DFT results

Crystal & Symmetry & Case & Method & Remark & Result & lab value \\
\hline
MgYHgTl & F-43m & - & SevenNet-0 (machine-learned potential) & - & incompressibility 51 GPa & - \\
alpha-FeMoO4 & - & - & PBEsol & - & E$_{form}$ -1.71 eV/atom & formation enthalpy -1060.2 kJ/mol, or -1.8314 eV/atom (monoclinic, 298 K) \\
CdGePAs & I212121 & - & r2SCANh & - & theoretical energy band gap 1.15 eV & - \\
Ga$_{4}$GeSb$_{2}$Se & I-42m & Bi replacing Sb ($\mathrm{Bi_{Sb}}$), 1 in 10 & HSE06 & doubtful: it includes the strain energy of another functional's geometry & substitution energy 0.53 eV & - \\
Au$_{4}$Ag & C2/m & Cd replacing Au ($\mathrm{Cd_{Au}}$), 1 in 24 & HSE06 & - & D(E) averaged from about 0.4 eV below to about 0.4 eV above E$_{F}$ 0.226 states/eV per atom & - \\
MgCd$_{4}$Se$_{5}$ & Cm & (010) surface, 8.6 Å film & HSE06 & - & surface energy per unit area 0.34 J/m^2 & - \\
Ba$_{9}$LaAu$_{4}$Bi$_{2}$ & P1 & close pair & r2SCAN & - & shortest La–La distance 3.700 Å & - \\
MgMnGe & - & (100)-oriented film, about 8 Å thick, with Ga for the outermost Mg & LDA & - & electron work function 4.58 eV & - \\
HgZn$_{2}$S$_{3}$ & P2$_{1}$ & Li replacing Hg ($\mathrm{Li_{Hg}}$), 1 in 4 & PBEsol & - & substitution energy -1.15 eV & - \\
Y2CrMoCSi2 & Cm & (010) surface, 5.6 Å film & r2SCAN & doubtful & D(E) averaged from about 0.2 eV below to about 0.2 eV above E$_{F}$ 0.454 states/eV per atom; degree of spin polarisation around E$_{F}$ 6.44 %; maximum atom-resolved spin moment 2.718 μB & - \\
columbite TiO$_{2}$ & - & Y replacing Ti ($\mathrm{Y_{Ti}}$), 1 in 8 & r2SCAN+D3(BJ)-ATM & - & substitution energy 1.84 eV & - \\
MgLaRhSi$_{2}$ & I-4m2 & (100) surface, 10.3 Å film & r2SCAN+SOC & - & D(E) averaged from about 0.2 eV below to about 0.2 eV above E$_{F}$ 0.564 states/eV per atom & - \\
HfTi$_{5}$V$_{2}$N$_{4}$ & Pm & Mo replacing vanadium ($\mathrm{Mo_{V}}$) (site 1 of 2), 25% Mo & r2SCAN & - & D(E) averaged from about 0.4 eV below to about 0.4 eV above E$_{F}$ 0.523 states/eV per atom & - \\
Ge$_{5}$Si$_{3}$C$_{6}$ & P1 & neutral native Ge interstitial ($\mathrm{Ge_{i}}$), 28-atom cell & r2SCAN & - & D(E) averaged from about 0.4 eV below to about 0.4 eV above E$_{F}$ 0.092 states/eV per atom & - \\
MgCdS$_{2}$ & Cm & - & PBEsol & - & hole eff. mass (directional harmonic avg.) 0.526 m₀; isotropic shear modulus μ (Hill approximation) 17.74 GPa; Young's modulus (Voigt–Reuss–Hill average) 48.43 GPa; ν$_{VRH}$ 0.365; v$_{L}$ (polycrystal) 4.859 km s⁻¹; transverse sound velocity v$_{t}$ of the polycrystalline aggregate 2.241 km s⁻¹ & - \\
HfTaV$_{2}$Ge$_{2}$ & P4mm & Zr replacing Hf ($\mathrm{Zr_{Hf}}$), 1 in 4 & r2SCAN & - & lattice parameter along the a axis 3.632 Å; lattice parameter c 7.181 Å; average distance from the dopant site to its 5 nearest neighbors 2.707 Å; atomic volume change ΔΩ/Ω$_{0}$ 0.330 % & - \\
TiNiCuAl & Imm2 & - & MACE-MPA-0 (machine-learned potential) & - & isotropic shear modulus μ (Hill approximation) 59.52 GPa; Young's modulus (Voigt–Reuss–Hill average) 157.7 GPa; C11 187.8 GPa; C12 131.4 GPa; C44 97.61 GPa; ν$_{VRH}$ 0.325 & - \\
hexagonal perovskite RbCoCl3 & P63/mmc & - & MACE-MPA-0 (machine-learned potential) & - & volume per atom 26.2 A^3/atom & - \\
Sr$_{2}$TeBr$_{2}$ & P-3m1 & (11-20) surface, 9.5 Å film & r2SCAN+rVV10 & - & theoretical energy band gap 3.31 eV & - \\
NbSeO$_{5}$ & P1 & Bi replacing Nb ($\mathrm{Bi_{Nb}}$) (6-fold site), 1 in 4 & PBEsol & doubtful & theoretical widest band gap in the vicinity of the Fermi level 1.457 eV & - \\
In$_{2}$GaTe$_{2}$Se & I4mm & neutral Ga vacancy ($\mathrm{V_{Ga}}$), 30-atom cell & r2SCAN & - & D(E) averaged from about 0.4 eV below to about 0.4 eV above E$_{F}$ 0.377 states/eV per atom & - \\
BaRh2Si9 & P-1 & neutral H interstitial, 48-atom cell, from the pure elements & HSE06 & doubtful: it includes the strain energy of another functional's geometry & E$_{form}$ 0.66 eV & - \\
CrFe$_{3}$Co$_{4}$ & Fmm2 & - & r2SCAN & doubtful & D(E) averaged from about 0.4 eV below to about 0.4 eV above E$_{F}$ 0.869 states/eV per atom; degree of spin polarisation around E$_{F}$ -50.93 %; maximum atom-resolved spin moment 2.990 μB & - \\
NbMo3S6Se2 & Pm & As substituting for Se (next to 1 Mo and 2 Nb), 1 in 4 & rVV10 & - & substitution energy 1.54 eV & - \\